Simulation summary

NbWCN (space group #25) | r²SCAN | density: 11.80 g/cm^3 | decomposition energy (negative if stable): 58 meV per atom | cohesive energy per atom: 7.40 eV per atom | DOS(E_F): 0.11 per eV per atom
tetragonal scheelite BiVO4 | r²SCAN | high-frequency dielectric constant ε_∞ (r2SCAN): 6.52
potassium tantalum molybdenum oxide KTaMoO6 (space group #35) | an independent-particle absorption spectrum (r2SCAN, shifted to G0W0's gap) | refractive-index anisotropy at 285 nm: 0.156 | index of refraction n for 285 nm light: 2.93 | calculated blueshift of the optical absorption onset from the electronic band gap: 0.74 eV
barium arsenide Ba2As (space group #139) | r2SCAN+rVV10 | E_f: -1.08 eV per atom
Ba3In2WO9 (space group P-3m1) | a calculation of effective masses (r2SCAN on HSE06's structure, without spin-orbit coupling) | vertical energy spacing from the valence band edge to the next band below: 0.00 eV | minimum energy separation to the next conduction band for states near the CBM: 0.09 eV | minimum splitting between the top two valence bands near the VBM: 0.00 eV
ScZr2S4 (space group Cmmm) | r²SCAN | total magnetic moment per atom: 0.00 Bohr magnetons per atom
Hg2BOF3 (space group #11) | HSE | calculated lowest direct bandgap: 3.94 eV
Ba4OI3Cl3 (space group P63mc) | r2SCAN+rVV10 (remark: without LO-TO splitting) | ω_max(Γ): 315 cm^-1
thallium cadmium oxide Tl2CdO2 (space group #139) | HSE | calculated band gap: 1.13 eV
Ca2MgSi2O7 (space group P-421m) | r2SCAN, averaged at 300 K | average hole effective mass: 4.19 m_e
cesium silver oxide Cs3AgO (space group #148) | r2SCAN, of the electrons alone | refractive index n: 2.085 | optical anisotropy Δn: 0.001
Ba2Bi (space group I4/mmm) | r2SCAN+rVV10 | density: 5.34 g/cm^3 | decomposition energy (negative if stable): 193 meV per atom | cohesive energy per atom: 3.17 eV per atom | DOS(E_F): 0.38 per eV per atom